Calculated properties

We ran r2SCAN meta-GGA on ScHf7TiN11 in Cm, #8 (remark: the magnetic order is undecided) and found that its net moment is 0.00 μB per atom. We ran G₀W₀@r²SCAN on InBrF2 in C2221, #20 and found that its computed band gap by G0W0 is 4.13 eV.